DFT results

Task: estimate the LDA on r²SCAN+rVV10 geometries result for a slab model of the tetragonal HfO2 (001) surface (P42/nmc, free-standing, 6 cation layers) (orientation given for a 3.6 × 3.6 × 5.2 Å bulk cell, each surface carrying 2 adsorbed HF per 25 Å²) (remark: not checked against measurements; it may have no barrier to the lower form; sensitive to the arrangement of H; only metastable).
Answer: magnitude of the difference between its faces' vacuum levels 0.01 eV

Q: What does scalar-relativistic MP2 give for the B–V pair (neutral atoms, isolated) (lowest electronic state found, relative to the separated-atom limit) (remark: not checked against measurements)?
A: The interaction energy (0.35 Å apart) is 732.4 eV, the interaction energy (0.4 Å apart) is 524.4 eV, the interaction energy (0.45 Å apart) is 388.2 eV, the interaction energy (0.5 Å apart) is 293.6 eV, the interaction energy (0.6 Å apart) is 169.1 eV and the interaction energy (0.7 Å apart) is 95.23 eV.

Task: estimate the r2SCAN result for the H(i) defect in Ge (at the measured lattice, charge -1, C3v symmetry, atom: the defect's H, with 1 Ge as neighbours) (remark: the cell may be too small).
Answer: on-site force constant (stiffest axis, with all other atoms held) 7.51 eV/Å², on-site force constant (middle axis, with all other atoms held) 2.04 eV/Å², on-site force constant (softest axis, with all other atoms held) 2.04 eV/Å² and harmonic zero-point energy with H less that with D 53 meV

Task: estimate the r2SCAN result for an In atom (with a share of the trapped electrons; neighbours O at 2.07, 2.14, 2.16 and 2.21 Å; nearest metal Ga at 2.68 Å; 2.1 Å from the defect) at an O vacancy holding one H (charge -1; as H on metal; the missing O was bonded to 1 In and 2 Ga; nearest metals Ga at 1.8 Å, Ga at 1.8 Å, In at 2.1 Å, Ga at 3.6 Å and Ga at 3.6 Å) in amorphous InGaZnO_x (In/Ga/Zn molar ratio 2/3/1) (remark: a learned potential made the glass; it may ionize in a larger cell; metals trap two of the electrons, and in HSE06 such forms are almost never as stable as charge +1).
Answer: gain of s electrons in the atom's sphere (relative to the same atom without the defect) 0.09

Task: estimate the RPBE result for the coincidence interface of tetragonal WSi2(110) with Si-terminated 3C-SiC(111) (matched at 4:9 surface cells, rotated by 0.2°, SiC strained by -1.7% and -2.5%) (remark: the same calculation in r2SCAN missed its lab check; an idealized interface).
Answer: work of adhesion 3.14 J/m²

Q: What does r²SCAN on r²SCAN+rVV10 geometries give for a Ta atom (bonded to 5 Cl, and to O of the surface) of intact adsorbed TaCl5 on α-cristobalite SiO2(101) with 4.9 single silanols per nm² (coverage 0.61 per nm²)?
A: The Bader charge of Ta (ground state) is 2.56 e, the Bader charge of Ta (with the core hole, counting its charge) is 2.28 e and the adsorbate's gain of Bader electrons with the core hole (which overstates the charge transfer) is 0.14.

Task: estimate the LAK on r²SCAN geometries result for an O atom (bonded to 1 In and 3 Zn; 2.55 Å from the defect) at an O vacancy holding two H (charge +2; as one H on metal and a hydroxyl; the missing O was bonded to 1 In and 3 Zn; nearest metals Zn at 1.8 Å, In at 2.0 Å, Zn at 2.4 Å, Zn at 2.4 Å and In at 3.6 Å) in amorphous InGaZnO_x (In/Ga/Zn molar ratio 5/1/6) (remark: such values missed their lab check; a learned potential made the glass; includes a lasting rearrangement of the glass).
Answer: quadrupole coupling C_Q of ¹⁷O 3.60 MHz

Q: What does RPBE on r²SCAN+rVV10 geometries give for one Co atom on an ideal, vacancy-free hexagonal bilayer SiO2 film (free-standing) (remark: the same calculation in r2SCAN+rVV10 missed its lab check)?
A: The binding energy (at its deepest site, against the free atom, positive if bound) is -0.69 eV and the energy relative to the free atom (at the transition state for passing through) is 0.68 eV.

Task: estimate the RPBE-D3(0) on r²SCAN+rVV10 geometries result for one Ne atom on free-standing monolayer h-BN with a four-atom hole (one N and its three neighbours) whose 6 rim atoms are replaced by O (remark: r2SCAN+rVV10 missed its lab check on the few such cases measured; partly strain, at r2SCAN+rVV10's lattice constant).
Answer: energy relative to the free gas (at the transition state for passing through) 0.406 eV and barrier to pass through the sheet from its physisorption well 0.438 eV

Q: What does ωB97M-V/C-PCM//B3LYP-D4 give for the aqueous cleavage of the Si-O bond of Si(OSiH3)(OH)2-OSiH3 (a cluster model of SiO2) by HF2⁻ (3 further explicit waters, etchant at 1 mol/L, associative path) (remark: this method missed its lab check; the change with temperature is unreliable)?
A: The log10 of the Eyring rate per bond in s⁻¹ (80 °C, 1 mol/L of etchant) is 3.6.

Q: What does r²SCAN-D4//ωB97X-D3(BJ) give for Br-atom loss on electron ionization of gaseous MoOBr2 (products: MoOBr⁺ + Br + 2 e⁻) (remark: not checked against measurements)?
A: The thermochemical threshold energy at 0 K is 12.11 eV.

Task: estimate the r2SCAN result for Cu in Fm-3m, no. 225 (isotropic in-plane tensile strain, (110) orientation, out-of-plane lattice spacing optimized) (remark: past the first instability in r2SCAN).
Answer: volume change (at 20% biaxial strain) 34.3 %, volume change (at 22% biaxial strain) 38.5 %, volume change (at 24% biaxial strain) 42.9 % and volume change (at 26% biaxial strain) 47.4 %